First-principles data

We ran HSE06+D3(BJ) on ScBiO2I2 [P4mm] (remark: doubtful) and found that its harmonic mean of the directional hole effective masses is 0.511 m0.
When tetragonal B₂NP [I4̄2d] is calculated with SOGGA11, the harmonic mean of the directional hole effective masses is 0.698 m0, the polycrystalline shear modulus in the Voigt-Reuss-Hill approximation is 226.0 GPa, the polycrystalline Young's modulus (Hill) is 522.2 GPa, the elastic tensor component C11 is 501.2 GPa and the elastic tensor component C12 is 123.9 GPa.
We ran PBEsol on tetragonal Li₂GaScO₄ [I4̄] (remark: doubtful) and found that its harmonic mean of the directional hole effective masses is 3.811 m0.
When cubic KTl₂AlF₆ [Fm3̄m] is calculated with mTASK, the harmonic mean of the directional hole effective masses is 1.381 m0.
When monoclinic RbKTl₂Ag₄Te₄ [C2/m] is calculated with PBEsol (remark: doubtful: the gap is so narrow that the bands may be inverted), the harmonic mean of the directional hole effective masses is 0.423 m0.
We ran LDA on cubic RbLiO [F4̄3m] (remark: doubtful) and found that its harmonic mean of the directional hole effective masses is 2.679 m0.
We ran vdW-DF2 on hexagonal SrHOBr [P6₃mc] and found that its harmonic mean of the directional hole effective masses is 1.397 m0, its polycrystalline shear modulus in the Voigt-Reuss-Hill approximation is 12.90 GPa, its polycrystalline Young's modulus (Hill) is 34.47 GPa, its elastic tensor component C11 is 59.36 GPa and its elastic tensor component C12 is 30.49 GPa.
We ran LDA on tetragonal Cd₄S₂SeTe [I4̄] and found that its harmonic mean of the directional hole effective masses is 0.179 m0, its polycrystalline shear modulus in the Voigt-Reuss-Hill approximation is 17.00 GPa, its polycrystalline Young's modulus (Hill) is 46.40 GPa, its elastic tensor component C11 is 70.32 GPa and its elastic tensor component C12 is 50.09 GPa.